Computed values

| crystal | space group | case | theory | theoretical band gap [eV] |
|---|---|---|---|---|
| orthorhombic Sr2PbGe2 | Cmmm | (100) face, 4.0 Å slab | DFT (r2SCAN) | 0.00 |
| cubic Ni2CuSb | Fm-3m | (110) face, 6.3 Å slab | HSE12s+SOC | 0.00 |
| monoclinic CdSbI | P21/m | ultrathin sheet, 2 ML | HSE06+D3(BJ) | 0.85 |
| cubic HfZrWIr | F-43m | - | r2SCAN+SOC | 0.00 |
| tetragonal MnNiCu2 | I4/mmm | - | HSE12s | 0.00 |
| orthorhombic AlIn3NPAs2 | Pmm2 | - | revTPSS | 0.00 |
| tetragonal AuAg8 | I4/mmm | (100) face, 17.2 Å slab | hybrid DFT (HSE06) | 0.00 |
| trigonal Y3AsS2 | P-3m1 | (10-10) face, 13.6 Å slab | r2SCAN+rVV10 | 0.00 |